First-principles data

Calculations on a (010)-oriented slab of BaMgF4 (barium magnesium tetrafluoride) (roughly 7 angstroms thick) with OFR2 yield an IP of 8.10 eV.
With DFT-r2SCAN, we obtain for the (11-20) surface plane of KIrF6 (potassium hexafluoroiridate(V)) in R-3m, #166 (7.6 Å slab) an IP of 7.42 eV.